Computed values

At the r²SCAN level, Y6ScIn2 (C2/m) shows an In quadrupolar coupling constant C_Q (absolute value) of 146 MHz and a highest zero-field quadrupole resonance frequency of the In nuclei of 24.1 MHz. At the HSE06 + spin-orbit coupling level, half-Heusler TiRhSb shows a Seebeck coefficient S of the undoped material at 900 K of 308 uV/K. At the r²SCAN+U level, Nd2Co(SO4)2(TeO3)2 (P-1) (at 300 K) shows a four-phonon percentage of the total scattering rate of heat-carrying phonons of 9 and an off-diagonal contribution to lattice thermal conductivity in percent of 12. According to r²SCAN+rVV10 with HSE06 band edges, PbS(100) on a SrHfO3(010) substrate (remark: this method missed its lab check) has a ΔE_c (PbS relative to SrHfO3) of -2.55 eV. According to r²SCAN + spin-orbit coupling, electrons as charge carriers in Sr4Ta2O9 (P6_3/m) has a peak relaxation-time-normalized power factor at 300 K of 3.3 ×10¹⁰ W/(m K² s). At the r²SCAN with HSE06 band edges level, the Tl/InAlAs2(001) contact (remark: this method failed a lab check: a barrier's change between two contacts on one III–V crystal; this method failed a lab check: a barrier's change between two nitrides or other such compounds on Si or Ge) shows a Schottky barrier height for electrons of 0.75 eV and a Schottky barrier height for holes of 0.61 eV. According to r²SCAN+rVV10, KBiS2(10-14) deposited on SiO2(100) [I-42d] has a work of separation of 0.19 J/m² and an interface dipole of -0.95 eV. At the r²SCAN level, Y2Rh3Ir2B4 (Fmmm) shows a principal EFG component V_zz at the Ir site of -11.6 ×10²¹ V/m², an Ir-site field-gradient asymmetry parameter of 0.87, an Ir quadrupolar coupling constant C_Q (absolute value) of 229 MHz and a highest zero-field quadrupole resonance frequency of the Ir nuclei of 128 MHz.